- beta-AuTi3, neutral hydrogen interstitial, 32-atom cell: WC density of states within about 0.4 eV of the Fermi level 1.058 states/eV per atom
- ordered Nb0.5Ta0.5Al3 (space group Cmmm), copper-for-aluminum substitution (site 2 of 3), 1 in 24: r²SCAN density of states within about 0.4 eV of the Fermi level 0.233 states/eV per atom
- Cu4AgZr (space group F-43m), neutral zirconium-on-copper antisite defect, 24-atom cell: GGA-PBEsol density of states within about 0.4 eV of the Fermi level 0.475 states/eV per atom
- CuInSe2 (copper indium diselenide) (space group R3m), iodine-for-selenium substitution (next to 1 Cu and 3 In), 12.5% I: r²SCAN density of states within about 0.4 eV of the Fermi level 0.244 states/eV per atom
- GaInAlTe2S2 (space group Pm): r²SCAN density of states within about 0.4 eV of the Fermi level 0.241 states/eV per atom
- In2AlN2As (space group Pm), Zn substituting for Al (site 1 of 2), 1 in 4: r²SCAN density of states within about 0.4 eV of the Fermi level 0.077 states/eV per atom
- AlCuTi2 (space group Pmmm), neutral copper-on-aluminum antisite defect, 32-atom cell: GGA-PBEsol density of states within about 0.4 eV of the Fermi level 0.980 states/eV per atom
- delta-molybdenum mononitride (space group P63mc), carbon-for-nitrogen substitution (site 2 of 2), 1 in 16: r²SCAN density of states within about 0.4 eV of the Fermi level 0.384 states/eV per atom
- MoTaS4 (space group P-6m2): rev-vdW-DF2 density of states within about 0.4 eV of the Fermi level 0.334 states/eV per atom
- PtSnSe4 (space group P2/m), bismuth-for-selenium substitution (next to 1 Pt and 2 Sn), 1 in 16: r²SCAN+rVV10 density of states within about 0.4 eV of the Fermi level 0.226 states/eV per atom
- Pt3GeSi (space group Cmcm): GGA-PBE density of states within about 0.4 eV of the Fermi level 0.333 states/eV per atom
- WSiC2 (space group P3m1): TPSS density of states within about 0.4 eV of the Fermi level 0.323 states/eV per atom
- Al4CuAu (space group Cccm): GGA-PBEsol density of states within about 0.4 eV of the Fermi level 0.347 states/eV per atom
- Li4RhH4 (space group I4/m), N substituting for H, 1 in 16: GGA-PBE density of states within about 0.4 eV of the Fermi level 0.133 states/eV per atom
- PdPt3GeSi3 (space group Pm), antimony-for-silicon substitution (next to 1 Pd, 5 Pt and 2 Si), 1 in 12: r²SCAN density of states within about 0.4 eV of the Fermi level 0.255 states/eV per atom
- IrAl2 (space group P4/mmm), neutral iridium-on-aluminum antisite defect, 24-atom cell: PW91 density of states within about 0.4 eV of the Fermi level 0.332 states/eV per atom
- Ge3Si2C (space group P3m1), aluminum-for-germanium substitution (site 2 of 3), 16.7% Al: GFN1-xTB (tight binding) density of states within about 0.4 eV of the Fermi level 0.233 states/eV per atom
- 1T-palladium diselenide: SCAN density of states within about 0.4 eV of the Fermi level 0.347 states/eV per atom
- In2Ca (space group Cmcm), lead-for-indium substitution, under +1% of biaxial strain in the (10-10) plane, 6.25% Pb: vdW-DF-C09 density of states within about 0.4 eV of the Fermi level 0.223 states/eV per atom
- MoTiS2Se2 (space group P-6m2), chlorine-for-sulfur substitution, 1 in 8: GFN1-xTB (tight binding) (remark: doubtful: it relaxed to a cell whose proportions differ from the given one's by over 8%) density of states within about 0.4 eV of the Fermi level 0.644 states/eV per atom
- Cu3Pt (space group Pm-3m): r²SCAN density of states within about 0.4 eV of the Fermi level 0.385 states/eV per atom
- Ru4RhCoAl6 (space group P4mm): GGA-PBE density of states within about 0.4 eV of the Fermi level 0.541 states/eV per atom
- Ni4PtFe5 (space group P2/m), copper-for-nickel substitution (next to 8 Fe, 3 Ni and 1 Pt), 12.5% Cu: GGA-PBE density of states within about 0.4 eV of the Fermi level 0.783 states/eV per atom, spin polarisation near the Fermi level -48.68 %, net spin moment of the cell 31.89 μB, largest spin moment on one atom 2.708 μB
- silver subfluoride (Ag2F), sodium-for-silver substitution, 5.56% Na: r²SCAN (remark: doubtful: the k-mesh, or the interpolation on it, may be too coarse) density of states within about 0.4 eV of the Fermi level 0.106 states/eV per atom